First-principles data

According to DFT-PBEsol, Ti$_{4}$CrC$_{4}$ (space group I4/m, No. 87) has a net spin moment of 0.2 μB/atom.

At the PET-MAD-S 1.6 (machine-learned potential) level, ZrTiMoLi (space group F$\bar{4}$3m, No. 216) shows an E$_{f}$ of 0.1 eV per atom.

At the DFT-r2SCAN level, Ni$_{7}$Al (space group I4/mmm, No. 139) (+0.75% biaxial strain in the (100) plane) (remark: without LO-TO splitting) shows a highest phonon wavenumber at q = 0 (without LO–TO splitting) of 341 1/cm.

According to DFT-r2SCAN, Al$_{2}$AsP (space group R3m, No. 160) (remark: without LO-TO splitting) has a highest phonon wavenumber at q = 0 (without LO–TO splitting) of 449 1/cm.

According to DFT-PBEsol, Sr2SnSe3 (space group P-3m1) has an elastic modulus C$_{13}$ of 36.81 GPa, an elastic modulus C$_{33}$ of 75.45 GPa, an elastic modulus C$_{44}$ of 40.45 GPa, a ν$_{VRH}$ of 0.258, an aggregate compressional wave velocity V$_{P}$ of 4.110 km s⁻¹ and an aggregate shear-wave velocity V$_{S}$ of 2.346 km s⁻¹.

At the MACE-MPA-0 (machine-learned potential) level, MgCd$_{3}$S$_{2}$Se$_{2}$ (space group R3m, No. 160) shows a cell volume per atom of 27 Å3/atom.

According to DFT-PBEsol, Cs$_{2}$PbZn$_{2}$Te$_{4}$ (space group C2/m, No. 12) (remark: doubtful) has a static dielectric constant ε$_{0}$ of 17.

At the DFT-HSE06 level, WVO4 (space group Imm2) (remark: doubtful) shows a cell volume per atom of 18 Å3/atom.